{"formula": "dissociative ionization of gas-phase MnI(CO)₅ by electron impact to give Mn(CO)₅⁺ + I + 2e⁻", "xc": "PBE0-D3(BJ)//ωB97X-D3(BJ)", "remark": "not checked against measurements", "thermodynamic energy threshold E_thr at 0 K [eV]": 9.82}
{"formula": "gas-phase ion-pair formation e⁻ + ZnCl(hfac) → Zn(hfac)⁺ + Cl⁻ + e⁻", "case": "hfac: hexafluoroacetylacetonato", "xc": "ωB97M-V//ωB97X-D3(BJ)", "remark": "not checked against measurements", "thermodynamic energy threshold E_thr at 0 K [eV]": 8.69}
{"formula": "dissociative electron attachment to gas-phase Co(CO)₂(NO)(NH₃) producing Co(CO)₂(NH₃)⁻ and NO", "xc": "PBE0-D3(BJ)//ωB97X-D3(BJ)", "remark": "not checked against measurements; the double hybrid and the other functionals disagree", "thermodynamic energy threshold E_thr at 0 K [eV]": 1.67}
{"formula": "electron-induced heterolytic cleavage of an isolated C₂H₄ molecule into CH₂⁺ and CH₂⁻ ions", "case": "parent molecule: ethylene", "xc": "PBE0-D3(BJ)//ωB97X-D3(BJ)", "remark": "not checked against measurements", "thermodynamic energy threshold E_thr at 0 K [eV]": 17.15}
{"formula": "gas-phase dissociative electron attachment e⁻ + Hdmpd → CH3CCHC(CH2)CH3 + CH3⁻", "case": "parent molecule: 2,4-dimethyl-1,3-pentadiene", "xc": "PBE0-D3(BJ)//ωB97X-D3(BJ)", "remark": "not checked against measurements", "thermodynamic energy threshold E_thr at 0 K [eV]": 4.02}
{"formula": "the gas-phase dissociative ionization e⁻ + GeHBr3 → GeHBr2 + Br⁺ + 2 e⁻", "xc": "CCSD(T)//ωB97X-D3(BJ)", "remark": "not checked against measurements", "thermodynamic energy threshold E_thr at 0 K [eV]": 14.96}
{"formula": "process SiCl₂(OSiH₃)(g) + e⁻ → SiCl₂(g) + SiH₃O⁺(g, rearranged) + 2e⁻", "xc": "ωB97M-V//ωB97X-D3(BJ)", "remark": "not checked against measurements", "thermodynamic energy threshold E_thr at 0 K [eV]": 9.74}
{"formula": "gas-phase dissociative ionization e⁻ + MoCpH(CO) → MoCp(CO) + H⁺ + 2 e⁻", "xc": "ωB97M-V//ωB97X-D3(BJ)", "remark": "not checked against measurements; a ground state's spin is unsure", "thermodynamic energy threshold E_thr at 0 K [eV]": 16.21}
{"formula": "dissociative (e,2e) ionization of gas-phase W(CO)₄(OH₂) to CO⁺ and neutral W(CO)₃(OH₂)", "xc": "ωB97M-V//ωB97X-D3(BJ)", "remark": "not checked against measurements", "thermodynamic energy threshold E_thr at 0 K [eV]": 15.99}
{"formula": "I⁻ + CF₂I⁺ ion-pair channel of gas-phase CF₂I₂ under electron impact", "xc": "CCSD(T)//ωB97X-D3(BJ)", "remark": "not checked against measurements", "thermodynamic energy threshold E_thr at 0 K [eV]": 7.11}
{"formula": "the gas-phase dissociative ionization e⁻ + InCl3(thf) → InCl3⁺ + THF + 2 e⁻", "case": "thf: tetrahydrofuran", "xc": "ωB97M-V//ωB97X-D3(BJ)", "remark": "not checked against measurements", "thermodynamic energy threshold E_thr at 0 K [eV]": 12.20}
{"formula": "dissociative ionization of gas-phase PF₂Cl by electron impact to give PF₂⁺ + Cl + 2e⁻", "xc": "PBE0-D3(BJ)//ωB97X-D3(BJ)", "remark": "not checked against measurements", "thermodynamic energy threshold E_thr at 0 K [eV]": 12.67}
{"formula": "gas-phase dissociative ionization e⁻ + 1-C4H8 → C2H5 + C2H3⁺ + 2 e⁻", "case": "parent molecule: 1-butene", "xc": "r2SCAN-D4//ωB97X-D3(BJ)", "thermodynamic energy threshold E_thr at 0 K [eV]": 12.60}
{"formula": "gas-phase ion-pair formation e⁻ + AlMe2(OAc) → AlMe2⁺ + OAc⁻ + e⁻", "xc": "B2GP-PLYP-D3(BJ)//ωB97X-D3(BJ)", "remark": "not checked against measurements", "thermodynamic energy threshold E_thr at 0 K [eV]": 8.91}
{"formula": "H⁻ + GaH(NH₃)⁺ ion-pair channel of gas-phase GaH₂(NH₃) under electron impact", "xc": "ωB97M-V//ωB97X-D3(BJ)", "remark": "not checked against measurements", "thermodynamic energy threshold E_thr at 0 K [eV]": 8.17}
{"formula": "gas-phase dissociative electron attachment e⁻ + MoMe(CO)2 → Mo(CO)2⁻ + CH3", "xc": "B2GP-PLYP-D3(BJ)//ωB97X-D3(BJ)", "remark": "not checked against measurements", "thermodynamic energy threshold E_thr at 0 K [eV]": 1.22}
{"formula": "F⁻ formation from gas-phase HfF by electron attachment with loss of atomic Hf", "xc": "r2SCAN-D4//ωB97X-D3(BJ)", "remark": "not checked against measurements; an atom's spin-orbit lowering may be too small", "thermodynamic energy threshold E_thr at 0 K [eV]": 3.61}
{"formula": "gas-phase reaction e + Zn(SiH₃) → SiH₃⁺ + Zn + 2e", "xc": "ωB97M-V//ωB97X-D3(BJ)", "remark": "not checked against measurements", "thermodynamic energy threshold E_thr at 0 K [eV]": 8.60}
{"formula": "the gas-phase dissociative ionization e⁻ + YH2(OH) → YH2 + OH⁺ + 2 e⁻", "xc": "PBE0-D3(BJ)//ωB97X-D3(BJ)", "remark": "not checked against measurements", "thermodynamic energy threshold E_thr at 0 K [eV]": 18.39}
{"formula": "dissociative (e,2e) ionization of gas-phase Mo(CO)₃(PF₃) to PF₃⁺ and neutral Mo(CO)₃", "xc": "PBE0-D3(BJ)//ωB97X-D3(BJ)", "remark": "not checked against measurements", "thermodynamic energy threshold E_thr at 0 K [eV]": 12.68}
{"formula": "gas-phase dissociative electron attachment e⁻ + SnMe3(NHtBu) → SnMe3⁻ + NHtBu", "xc": "B2GP-PLYP-D3(BJ)//ωB97X-D3(BJ)", "remark": "not checked against measurements", "thermodynamic energy threshold E_thr at 0 K [eV]": 1.53}
{"formula": "gas-phase dissociative ionization e⁻ + Co(allyl)(CO) → Co(allyl) + CO⁺ + 2 e⁻", "xc": "PBE0-D3(BJ)//ωB97X-D3(BJ)", "remark": "not checked against measurements", "thermodynamic energy threshold E_thr at 0 K [eV]": 16.01}
{"formula": "dissociative ionization of gas-phase GaCl₂(AsH₃) by electron impact to give GaCl(AsH₃)⁺ + Cl + 2e⁻", "xc": "r2SCAN-D4//ωB97X-D3(BJ)", "remark": "not checked against measurements", "thermodynamic energy threshold E_thr at 0 K [eV]": 10.73}
{"formula": "gas-phase dissociative ionization e⁻ + SiMe3(NEtMe) → SiMe2(NEtMe) + CH3⁺ + 2 e⁻", "xc": "PBE0-D3(BJ)//ωB97X-D3(BJ)", "remark": "not checked against measurements", "thermodynamic energy threshold E_thr at 0 K [eV]": 13.69}